Formula & Space group & Method & K0 [GPa] \\
\hline
Rb2K4SbBi & P-6m2 & BEEF-vdW & 10 \\